hexagonal Zr<sub>4</sub>SiCdC<sub>2</sub> [P-6m2, no. 187]; rSCAN; electronic DOS in a window of about ±0.2 eV centered on the Fermi energy 0.453 states/eV per atom